Sr2CoCuP2 in P-6m2 by HSE => calculated band gap 0.00 eV
Sc2Rh4TlAl in P4/mmm by GGA-PBEsol => density of states within about 0.2 eV of the Fermi level 0.218 states/eV per atom, shear modulus (Hill average) 78.80 GPa, Young's modulus (Hill average) 205.2 GPa, elastic constant C11 278.1 GPa, elastic constant C12 101.3 GPa, elastic constant C13 139.3 GPa
LuCo2In in Pmma by GGA-PBEsol => volume 16.6 Å³ per atom
Sr2V2O7 in C2/m by WC (remark: doubtful: it includes the strain energy of another functional's geometry) => energy of formation -2.78 eV per atom
Rh2Cu7 in P-31m by mBEEF (remark: doubtful: it includes the strain energy of another functional's geometry) => energy of formation 0.01 eV per atom
Mo2TiSiC4 in P3m1 by optB86b-vdW => calculated band gap 0.00 eV
TcPdO4 in P21/c, ε_biax = -1.5% in the (001) plane by MACE-MPA-0 (machine-learned potential) => energy relative to the unstrained cell 3.460 meV/atom, mean in-plane stress, positive in tension -3.277 GPa
KBiSTe in R3m by r²SCAN => volume 32.0 Å³ per atom
ScFeCr2O6 in R3 by r²SCAN (remark: not the ground state) => volume 10.3 Å³ per atom
Ir7Ni5 in Pmm2 by GGA-PBEsol => density of states within about 0.4 eV of the Fermi level 1.414 states/eV per atom
CoNi6Ga in P4/mmm by DFT-LDA (remark: doubtful: it includes the strain energy of another functional's geometry) => energy of formation -0.13 eV per atom
Pt2B in Pnnm, under 4 GPa by r²SCAN (remark: doubtful) => lattice constant a 4.235 Å